1. CdZn3Te4 in Pm: DFT (r2SCAN) calculated smallest direct gap 1.493 eV
2. GaAlS2Se in Cm, +0.5% biaxial strain in the (100) plane: GW (G₀W₀@HSE06) calculated smallest direct gap 3.750 eV
3. BiAlO3 in Cm: r2SCANh+SOC calculated smallest direct gap 3.412 eV
4. Rb2TaNbO6 in Imm2: HISS calculated smallest direct gap 4.418 eV
5. ScInN2 in P4mm: M06-SX calculated smallest direct gap 1.999 eV
6. LiCd2AlSe4 in I-4, at 2 GPa: hybrid DFT (HSE06) calculated smallest direct gap 2.811 eV
7. BaTa2As2O11 in R-3m, +2.4% biaxial strain in the (11-20) plane: evGW@r2SCAN calculated smallest direct gap 5.618 eV
8. beta-cristobalite-type germania in I-42d, +3% biaxial strain in the (001) plane: GW (G₀W₀@r2SCAN) calculated smallest direct gap 7.110 eV; vs experiment: unstrained GeO2 (rutile, P42/mnm): band gap 4.68 eV
9. Fr2Tl2I3Br in Pm, -2% uniaxial strain along [001]: hybrid DFT (HSE06) calculated smallest direct gap 3.754 eV
10. Mg2CdO3 in P-3m1: evGW0@PBEsol calculated smallest direct gap 4.027 eV
11. Hf2SnSSe5 in P3m1, +2.4% uniaxial strain along [11-20]: GLLB-SC calculated smallest direct gap 1.649 eV
12. In3GaSe2S2 in R3m, +3% uniaxial strain along [11-20]: r2SCAN-L calculated smallest direct gap 0.770 eV